Computed values

clean amorphous InGaZnO4 surface, N atom (in C2H6N; bonded to 2 C, and to Ga of the surface) of the adsorbed product of the step Ta(NMe2)5 → Ta(NMe2)4* + NMe2*, coverage 0.86 per nm² by HSE06 ΔSCF on r2SCAN+rVV10 geometries (remark: its lab check passed, but had no case like this; one small patch, and a learned potential made the glass; the product may have lower forms) → N 1s core ionization energy (relative to the vacuum level of the surface with no adsorbate, calibrated using one experimental peak) 404.04 eV
the reaction Al(CH3CH(CH2)CH3)2(EtCp)* → Al(CH3CH(CH2)CH3)(EtCp)* + CH3CH(CH2)CH3* on Al/Ir-terminated IrAl(110) by harmonic transition-state theory on optB88-vdW//rev-vdW-DF2 (remark: the same calculation in rev-vdW-DF2 missed its lab check on barriers; only an estimate, as no saddle converged) → log10(k1/s⁻¹), forward step, T = 200 °C 7.5, log10(k1/s⁻¹), forward step, T = 300 °C 8.6, log10(k1/s⁻¹), forward step, T = 400 °C 9.3, log10(k_rev/s⁻¹) at 300 °C, per site at unit coverages 4.2, log10 of the reaction probability per gas-surface collision at 300 °C 0.0
cubic Y2O3 (Ia-3), interstitial Ga, in the lowest form on its migration path by PBEsol (remark: a rival form or path lies close; not checked against measurements) → lowest eigenvalue of the elastic dipole tensor in charge state +1, with the Fermi level at the VBM (positive for lattice expansion) 6.4 eV, P2 (principal elastic dipole components ordered P1 ≤ P2 ≤ P3, positive = expansive), q = +1, EF = E_VBM 6.4 eV, largest eigenvalue of the defect force-dipole tensor at charge +1, with the Fermi level at the valence band edge (positive when the defect expands the lattice) 16.9 eV
zb-AlN with 12.5% of the cations replaced by Be and 4.17% of the N sites left vacant for charge compensation, stress-free, one quasi-random Al42Be6N46 cell by PBEsol (remark: not checked against measurements) → ΔE vs. wurtzite (B4) 78.6 meV per formula unit
gaseous Hf(OEt)3, name: triethoxohafnium by r2SCAN-D4//ωB97X-D3(BJ) (remark: not checked against measurements) → vertical IE 6.22 eV, adiabatic ionization energy 5.83 eV, EA_v 0.19 eV, EA_adiab 0.22 eV, vertical electron detachment energy of the anion 0.28 eV
gas-phase abstraction Ru(CH2CHCHCH2)(PhEt) + H → Ru(cyclo[C(CHCH3)CHCHCHCHCH])(CH2CHCHCH2) + H2, PhEt: ethylbenzene by r2SCAN-D4//ωB97X-D3(BJ) (remark: the same calculation in ωB97M-V missed its lab check on activation energies) → enthalpy barrier at 298 K with respect to the free reactants on the doublet potential energy surface -11.5 kJ mol⁻¹
gaseous SiH2(SMe2), name: (dimethyl sulfide)dihydridosilicon by binary-encounter-Bethe (BEB) theory on Hartree-Fock orbitals with an ωB97M-V threshold (remark: not checked against measurements) → k_ion (Maxwellian electrons, kBT = 2 eV) 1.1e-15 m³/s, k_ion (Maxwellian electrons, kBT = 3 eV) 6e-15 m³/s, k_ion (Maxwellian electrons, kBT = 5 eV) 2.8e-14 m³/s, k_ion (Maxwellian electrons, kBT = 10 eV) 1.2e-13 m³/s
aqueous Zr(OH)3-OZr(OH)3 + H3PO4 reaction (Zr–O cleavage, ZrO2 cluster model), 3 further explicit waters, etchant at 1 mol/L, a path on which the metal first binds the new group by PBE0-D3(BJ)/SMD//B3LYP-D4 (remark: this method missed its lab check; includes the metal's uptake of water; the metal may hold too few waters; forms with a further bridge, which can be much lower, were left out) → Gibbs free energy of the reactant complex relative to the separated reactants at 25 °C -72.5 kJ mol⁻¹, G(TS1) − G(separated reactants) for Zr–O formation at 25 °C -63.5 kJ mol⁻¹, Gibbs energy change at 25 °C from the separated reactants to the first intermediate (bond uncleaved, metal bearing a new group other than water) -99.0 kJ mol⁻¹, ΔG_TS2 relative to the free reactants (Zr-O bond forming, T = 25 °C) -69.8 kJ mol⁻¹, G(INT2) − G(separated reactants) at 25 °C (bond intact, new non-aqua ligand on the metal) -103.5 kJ mol⁻¹, free energy of the third transition state (2 hydrogen transfers) relative to the isolated reactants at 25 °C -62.4 kJ mol⁻¹
fluorine adatom on the clean AlN (10-10) surface, coverage 1.08 per nm² by rev-vdW-DF2//r2SCAN+rVV10 (remark: not checked against measurements) → adsorption energy, defined as E(adsorbate/surface) − E(surface) − E(free adsorbate) -4.76 eV, Ead referenced to 0.5 F2 -3.58 eV
gas-phase reaction CHCCHO → CHCCO + H by PBE0-D3(BJ) → ΔHr(T = 298 K) 342.4 kJ mol⁻¹, ΔS_rxn (298 K, 1 bar) 114 J/(mol K)
gas-phase dissociative ionization e⁻ + NiCl2(cod) → NiCl2⁺ + cod + 2 e⁻, cod: 1,5-cyclooctadiene by r2SCAN-D4//ωB97X-D3(BJ) (remark: not checked against measurements; a ground state's spin is unsure) → Eth (thermochemical, 0 K) 12.68 eV
the reaction Ru(cyclo[C(CH2)CHCHCHCH])(MeCp)* → Ru(MeCp)* + cyclo[C(CH2)CHCHCHCH]* on Ru(0001) by rev-vdW-DF2 → stretched Ru-C bond length in the TS geometry (bond breaking) 2.47 Å, magnitude of the imaginary vibrational wavenumber at the saddle point, slab kept rigid 59 cm-1, net Bader charge on the adsorbate in the activated complex -0.35 e, ZPE correction to the forward barrier 0.00 eV